Simulation summary

PBEsol on rescaled r2SCAN geometries run on nickel monoaluminide (NiAl) (Pm-3m, #221), isolated 0.81 nm thick (110) slab, 4 ML thick (remark: this method missed its lab check on elements' work functions) finished: work function Φ = 4.81 eV
rev-vdW-DF2 run on an adlayer of AlCl on Al-terminated RuAl(100), 1.07 nm² cell (remark: at best metastable in rev-vdW-DF2) finished: work function at a coverage of 11.2 per nm² = 4.72 eV, average Bader charge per adsorbate at a coverage of 11.2 nm⁻² = -0.13 e
r2SCAN+rVV10 run on coherent epitaxial Nb film on Ag(111), 3-ML overlayer finished: Φ = 4.80 eV, minimum interatomic distance between the first monolayer and substrate Ag = 2.94 Å, Bader partial charge per atom in the first layer = 0.21 e, absolute value of the Hirshfeld-projected spin moment per atom, top layer = 0.00 μ_B, d-band center of the top layer relative to the Fermi level = 0.89 eV
r2SCAN+rVV10 run on initially bare TiN(100), after adsorbing 1.4 Cl per nm², 0.71 nm² cell finished: Φ = 4.22 eV, ΔWF vs. unmodified surface = 1.42 eV
r2SCAN+rVV10 run on pseudomorphic V on Pd(111), 1 monolayer (remark: the slab's magnetism may be an artefact) finished: Φ = 4.50 eV, minimum interatomic distance between the first monolayer and substrate Pd = 2.59 Å, Bader partial charge per atom in the first layer = 0.44 e, absolute value of the Hirshfeld-projected spin moment per atom, top layer = 1.59 μ_B, d-band center of the top layer relative to the Fermi level = 0.35 eV
rev-vdW-DF2//r2SCAN+rVV10 run on initially bare Mo(110), after adsorbing 28.6 F per nm², 0.84 nm² cell (remark: a rebuilt layer, which a real surface needn't reach; r2SCAN+rVV10 missed its lab check on level shifts) finished: Φ = 6.83 eV, ΔWF vs. unmodified surface = 2.05 eV
rev-vdW-DF2 run on C6H8 (1,3-cyclohexadiene) adlayer on Ru(10-15), 1.35 nm² cell, chd: 1,3-cyclohexadiene (remark: at best metastable in rev-vdW-DF2) finished: work function at a coverage of 2.2 per nm² = 3.89 eV, average Bader charge per adsorbate at a coverage of 2.2 nm⁻² = -0.39 e
PBEsol on rescaled r2SCAN geometries run on Cu (Fm-3m), free-standing 0.18 nm thick (100) film, 1 atomic layer (remark: this method missed its lab check on elements' work functions) finished: work function Φ = 5.09 eV